DFT results

Formula	Symmetry	Method	Result
B11 ZrAg	-	r2SCAN+SOC	density of states within about 0.2 eV of the Fermi level 0.539 states/eV per atom; mean Fermi velocity 5.053 10⁵ m/s
TiN	-	DFT-r2SCAN	density of states within about 0.2 eV of the Fermi level 0.405 states/eV per atom; mean Fermi velocity 7.416 10⁵ m/s
Ti<sub>3</sub>Ga	Fm-3m	DFT-PBE	density of states within about 0.2 eV of the Fermi level 1.129 states/eV per atom; mean Fermi velocity 2.190 10⁵ m/s; spin polarisation near the Fermi level -8.96 %
ScBiTi2O6	R3	DFT-PBE	density of states within about 0.2 eV of the Fermi level 0.430 states/eV per atom; spin polarisation near the Fermi level 93.39 %; largest spin moment on one atom 0.857 μB